{"compound": "Pd4Ge4SeS3", "space_group": "P1", "method": "HSE06", "remark": "doubtful: it includes the strain energy of another functional's geometry", "alloy formation enthalpy from the Pca21 parent compounds PdGeS and PdGeSe [meV/atom]": 7.295}